First-principles data

fcc Co(110) slab, top layer a half-occupied layer of Co, then Co / r2SCAN / surface energy 2.83 J/m2; vs lab value: Co (Fm-3m): mean surface energy 2.282 J/m² (high temperature, near melting point)
chalcopyrite AlAgS2 (space group I-42d), Cl atom occupying a S lattice site, under the most favorable growth conditions for the defect / r²SCAN with HSE06 band edges / formation energy with Fermi level at valence band top (charge +1) -0.61 eV / formation energy with Fermi level at valence band top (charge 0) 2.38 eV / formation energy with Fermi level at valence band top (charge -1) 5.40 eV
Sr2Pd2Ge (space group Fdd2), (010) surface, ending in half a plane of Ge over Sr / r2SCAN / tensile surface stress averaged over directions 1.3 N/m
Mn0.5Hf0.5CoGe (space group Pnma), random substitutional alloy / r2SCAN / formation energy -0.40 eV/atom
SrSb2F12 (space group P-1), Si on Sb's site / DD-RSH-CAM (remark: further charges may be stable) / transition level above valence band (0/-1) 5.25 eV / transition level below conduction band (0/-1) 6.30 eV
zinc-blende CdTe, K_i diffusion, +1 charge state / r2SCAN (remark: this method missed its lab check) / migration barrier (in all three dimensions) 0.97 eV
orthorhombic Tb2BaS4 (space group Pnma), missing Tb atom, 4c site (0.07, 0.25, 0.39) / r²SCAN+rVV10 with HSE06 band edges (remark: further charges may be stable; 4f levels left out) / transition level above valence band (-2/-3) 1.33 eV / transition level below conduction band (-2/-3) 1.24 eV
monoclinic CuNi3(20-1) slab (space group C2/m), top layer a half-occupied layer of Cu, then Ni / r2SCAN / moment within spheres of topmost atoms (Ni) 0.86 μB
orthorhombic Ru2P (space group Pnma) / r2SCAN / formation energy -0.44 eV/atom
BaGe4O9 (space group P321), self-trapped electron / r2SCAN / trapping energy 0.08 eV / level below conduction band 2.33 eV / distortion energy 2.25 eV
SrGa2O4 (space group P21/c), (100) surface, ending in O over Sr, from the bulk band edges / r2SCAN / electron affinity 2.46 eV
rutile TiO2, Ga–H defect pair (Ga_Ti–H_i) / HSE06 (remark: sensitive to the host's soft mode) / binding energy (positive if they attract) (Ga_Ti(-1) + H_i(+1) → Ga_Ti–H_i(0)) 0.11 eV / binding energy (positive if they attract) (Ga_Ti(-1) + H_i(0) → Ga_Ti–H_i(-1)) 0.12 eV
cubic double perovskite TaScBa2O6, interstitial H atom / HSE06 / transition level above valence band (+1/-1) 4.18 eV / transition level below conduction band (+1/-1) 0.48 eV
cubic GaNi2O4 (space group Fd-3m) / r²SCAN+U / net magnetic moment 0.43 μB/atom
monoclinic Zn2Si2AsP3 (space group C2) / r2SCAN / formation energy -0.37 eV/atom
monoclinic CdBiS2Br (space group C2/m), N atom occupying a S lattice site, Wyckoff 4i, at 0.08 0 0.76 in direct coordinates / r²SCAN with HSE06 band edges (remark: further charges may be stable) / unpaired electrons (charge 0) 1 / unpaired electrons (charge -1) 0.00